r2SCAN0 run on Ba3Mn2WO9 (P-3m1), Pt substituting for Mn, 1 in 4 finished: calculated maximum bandgap in the neighbourhood of the Fermi energy = 1.516 eV, calculated HOMO-LUMO gap = 1.516 eV, total magnetization of the cell = 13 μB, max. atomic spin moment m_s = 4.271 μB